Simulation summary

| Formula | Case | Functional | Remark | Result |
|---|---|---|---|---|
| a free-standing (110) film of 10 cation layers cut from rock salt (Fm-3m) MgO | 2×2 cell, with 3 H2O taken up on each face per 50 Å² cell | one-shot HSE06 on r2SCAN+rVV10 orbitals and geometries | this method missed its lab check; sensitive to the arrangement of H; the k-mesh can miss a band edge | bulk-referenced ionization potential on the side with the higher vacuum level 6.60 eV; ionisation potential from the bulk valence band maximum at the lower-vacuum-level face 6.46 eV |
| a free-standing (001) film of 6 cation layers cut from tetragonal (P42/nmc) HfO2 | indexed on a 3.6 × 3.6 × 5.2 Å cell, with 1 × (O added as a peroxide) on each face per 25 Å² cell | one-shot HSE06 on r2SCAN+rVV10 orbitals and geometries | this method missed its lab check; it may have no barrier to the lower form; only metastable; the k-mesh can miss a band edge | bulk-referenced ionization potential on the side with the higher vacuum level 9.01 eV; ionisation potential from the bulk valence band maximum at the lower-vacuum-level face 8.90 eV |
| free-standing Hf₀.₅Zr₀.₅O₂ slab (parent phase: polar orthorhombic Pca21, orientation: (011), cation layers: 4) | spontaneous polarization along c, Hf/Zr/Hf/Zr plane sequence, 1 OH⁻/37 Å² added to the + face, 1 H⁺/37 Å² to the − face | HSE06 on r2SCAN+rVV10 geometries | not checked against measurements; sensitive to the arrangement of H; the k-mesh can miss a band edge | ionization energy at the positive polar face 7.88 eV; ionization potential of the negatively polarized surface 6.61 eV; E_vac − E_CBM at the positive polar face 2.67 eV; electron affinity E_vac − EC on the side with negative bound polarization charge 1.41 eV; calculated energy band gap (counting any surface states) 5.20 eV |
| free-standing ZrO₂ slab (parent phase: polar orthorhombic Pca21, orientation: (111), cation layers: 4) | uncapped clean surfaces, c-axis polar | HSE06 on r2SCAN+rVV10 geometries | this method missed its lab check; the k-mesh can miss a band edge | IP (bulk VBM, P⁺ surface) 7.56 eV; bulk-referenced ionization potential of the negatively polarized surface 8.74 eV |
| unsupported (210) thin film of brookite-phase TiO₂ with 5 cation layers | pristine surface, indexed using lattice parameters 9.2, 5.4 and 5.1 Å | r2SCAN+rVV10 | the same calculation in HSE06 missed its lab check; the k-mesh can miss a band edge | ionization energy from the bulk VBM averaged over both surfaces 7.54 eV |